DFT results

| Compound | Space group | Theory | Result |
|---|---|---|---|
| SrLaCuSe3 | Pnma | r2SCAN+rVV10 | energy above hull 15 meV/atom; cohesive energy 4.90 eV/atom; density 5.63 g/cm³ |
| Au2PuBr6 | C2/c | r2SCAN+rVV10 | states at the Fermi level per eV per atom of its element (Au 5d) 0.47; states at the Fermi level per eV per atom of its element (Pu 6d) 0.037; states at the Fermi level per eV per atom of its element (Pu 5f) 2.62; states at the Fermi level per eV per atom of its element (Br 4p) 0.15 |
| La8Co2In | C2/m | DFT-r2SCAN | volume 30.0 Å³/atom |
| Li2PaWO6 | P-1 | DFT-HSE06 | calculated band gap 1.07 eV |
| AlCrO3 | R-3 | r2SCAN+SOC | orbital moments (spins along c, Cr) -0.024 μB; orbital moments (spins along a, Cr) -0.023 μB |
| HfTa2P | Cmcm | DFT-r2SCAN | electrons per atom (filled shells, Hf 5d) 3.1; band centre from the Fermi level (filled shells, Hf 5d) -2.18 eV; electrons per atom (filled shells, Ta 5d) 4.1; band centre from the Fermi level (filled shells, Ta 5d) -2.34 eV; electrons per atom (filled shells, P 3p) 3.6; band centre from the Fermi level (filled shells, P 3p) -5.12 eV |
| CsSnBrF2 | Cm | DFT-HSE06 | calculated least direct gap 4.90 eV; calculated band gap with spin-orbit coupling 4.32 eV; calculated least direct gap with spin-orbit coupling 4.84 eV |
| Ta3C2As | P63/mmc | DFT-r2SCAN | permittivity at 633 nm (ε1) -7.2; permittivity at 633 nm (ε2) 31 |